Compound & System & Method & Remark & Result \\
\hline
Al(CH2CHCH2)Cl* dissociation to AlCl* + CH2CHCH2* on Ni2Al3(10-11)-Al & - & r²SCAN+rVV10//rev-vdW-DF2 & the same calculation in rev-vdW-DF2 missed its lab check & activation barrier from the adsorbed reactant 0.83 eV \\
CH3CO* fragmentation step giving CH3* + CO* on an Ir(100) slab & - & RPBE//rev-vdW-DF2 & - & activation barrier from the adsorbed reactant 1.35 eV \\
(CH3)3CNH2* → CH3C(CH2)(CH3)NH2* + H* on Rh(111) precovered with 9.9 F/nm² & 1.01 nm² of surface per periodic cell & r²SCAN+rVV10//rev-vdW-DF2 & the same calculation in rev-vdW-DF2 missed its lab check on clean surfaces' barriers; the slab's lower magnetic state isn't used & activation barrier from the adsorbed reactant 0.57 eV; energy of the transition state less that on the clean surface, both relative to the gas -1.03 eV \\
the reaction SiH3N(CH3)2* → N(CH3)2* + SiH3* on Co/Si-terminated CoSi(100) precovered with 0.6 iPr-dad per nm² & 1.56 nm² cell, iPr-dad: 1,4-diisopropyl-1,4-diazabutadiene & r²SCAN+rVV10//rev-vdW-DF2 & the same calculation in rev-vdW-DF2 missed its lab check on clean surfaces' barriers; it may split as it lands; the energy of spin polarization is rev-vdW-DF2's; only an estimate, as no saddle converged; the slab's lower magnetic state isn't used & activation barrier from the adsorbed reactant 1.37 eV \\